DFT results

crystal; case; method; remark; result
a 6-atom W cluster on a free monolayer of MoS2, with one top S in 16 missing; lowest form found, unreacted with the surface; HSE06+D3(BJ)//r2SCAN+rVV10; "the same calculation in r2SCAN+rVV10 missed its lab check; each separated part has a vacancy of its own"; binding energy per atom against isolated adatoms (positive if bound) 0.40 eV
gas-phase EI fragmentation pathway MnI(CO)3 + e⁻ → Mn(CO)3 + I⁺ + 2e⁻; -; ωB97M-V//ωB97X-D3(BJ); "not checked against measurements; includes a large, rough spin-orbit shift; a ground state's spin is unsure"; thermochemical threshold energy at 0 K 13.17 eV
interstitial H in amorphous In-Ga-Zn-O with an In:Ga:Zn atomic ratio of 2:1:2; realization no. 3 of the 161-atom cell, electron chemical potential at the CBM, atomic reference ½H2; DFT (r2SCAN); "a learned potential made the glass; the activation energy is too high, to judge by measurements"; lowest formation energy plus long-range migration barrier (charge +1) -0.27 eV
bromellite (BeO); V(O)-V(O) pair, charge +2, atom: Be with 3 O at 1.59 to 2.06 Å and 1 Be at 2.25 Å, 1.4 Å from the defect; HSE06 ΔSCF on r2SCAN geometries; such values missed their lab check, which had only other elements; core-level Be 1s binding-energy shift (relative to the perfect crystal) 0.96 eV
gaseous GaEt3(NMe3); -; PBE0-D3(BJ); -; "Ga-C distance (centre to ligand) 1.995 Å; Ga-N distance (centre to ligand) 2.207 Å; intrinsic atomic orbital charge on the central Ga 0.74 e; Bader charge on the central Ga 1.34 e"
baddeleyite-type HfO2; point defect C(O), charge -1, spin 1/2, on the O site with 4 Hf at a mean 2.20 Å, about C1 symmetry, nucleus: C with 4 Hf at 2.15 to 2.27 Å, part of the defect and with the most spin; r2SCAN on HSE06 geometries; this charge is never the stable one; net spin on the atom (in its Voronoi cell) 0.683 electrons
gas-phase ion-pair formation e⁻ + AsCl2(NHtBu) → AsCl(NHtBu)⁺ + Cl⁻ + e⁻; -; r2SCAN-D4//ωB97X-D3(BJ); not checked against measurements; thermochemical threshold energy at 0 K 6.49 eV
gas-phase reaction Sn(OiPr)4 → Sn(OiPr)3 + OiPr; -; PBE0-D3(BJ); not checked against measurements; "bond dissociation enthalpy at 298 K 302.6 kJ/mol; reaction entropy at 298 K and 1 bar 208 J/(mol K)"
sphalerite-structure GaN:In (41.7 at.% of cations); fully relaxed Ga28In20N48 supercell, one special quasi-random structure; r2SCAN+rVV10; -; "mean Bader charge of Ga 1.64 e; mean Bader charge of In 1.54 e; mean Bader charge of N -1.60 e"
TiN(001)/m-HfO2(010)/TiN(001) (+7.5 O/nm²); "O atom (bonded to 4 Hf at 2.06 to 2.81 Å; 4.6 Å into the monoclinic HfO2(010) from the electrode's outer plane) in a stack"; r2SCAN ΔSCF; "atoms' shifts narrowly missed their lab check; one small model of the interface; the oxide's binding energies are probably too high"; core-level O 1s binding energy (from the Fermi level, calibrated to one measured line) 530.61 eV
gaseous In(O2CH); name: (formato)indium; binary-encounter-Bethe (BEB) theory on Hartree-Fock orbitals with an ωB97M-V threshold; not checked against measurements; "peak total electron-impact ionization cross section 8.38 Å²; electron energy at the peak of the ionization cross section 89 eV"
bare (0001) face of ruthenium; "reaction SiMe2Cl2 → C2H5Cl2Si* + H* (by C-H scission; SiMe2Cl2 = dichlorodimethylsilane), slab cell with a surface area of 1.01 nm²"; optB88-vdW//r2SCAN+rVV10; r2SCAN+rVV10 missed its lab check on barriers; "activation barrier (from the adsorbed state) 0.64 eV; transition-state energy (relative to the separated reactants) -0.09 eV"
the reaction Ni(iPr-dad)2(g) + 3 Al(N(CH3)2)3(g) → NiAl3(s) + 3 HN(CH3)2(g) + 6 CH3CCH(g) + 10 HCN(g) + 31/2 H2(g); iPr-dad: 1,4-diisopropyl-1,4-diazabutadiene; ωB97M-V with measured sublimation enthalpies and rev-vdW-DF2's formation energy of the solid; this method missed its lab check; reaction enthalpy at 298 K 29.26 eV
an extra Ir atom in amorphous HfSiO4; charge 0, mean over cells' lowest sites; r2SCAN+rVV10 on r2SCAN geometries; "not checked against measurements; a learned potential made the glass"; "solution energy (against bulk Ir) 3.58 eV; solution energy (against a free Ir atom) -3.99 eV"
metal-ferroelectric-metal stack of (001)-oriented P4mm KNbO3 and Ag(001) electrodes at zero bias; 16 cation planes thick, ending in NbO2 below and KO above, fcc Ag strained to fit the film, abrupt single-domain model, polarized toward the top interface, planes counted from the interface that the polarization points away from; r2SCAN+rVV10; not checked against measurements; "mean cation Bader charge in cation plane 7 2.83 e; mean cation Bader charge in cation plane 8 0.83 e; mean cation Bader charge in cation plane 9 2.83 e; mean cation Bader charge in cation plane 10 0.83 e; mean cation Bader charge in cation plane 11 2.83 e; mean cation Bader charge in cation plane 12 0.83 e"
dimerized Si(100)-(2×1) surface saturated with one H atom per dimer atom; reaction Si-H* + BuPO3H2 → Si-O2P(OH)Bu* + H2 (BuPO3H2 = butylphosphonic acid), slab cell with a surface area of 1.18 nm²; ωB97M-V//r2SCAN+rVV10; not checked against measurements; "reaction energy (from the separated reactants to the adsorbed products) -1.10 eV; reaction energy (from the separated reactants to the separated products) -1.03 eV; desorption energy of the gaseous product 0.07 eV"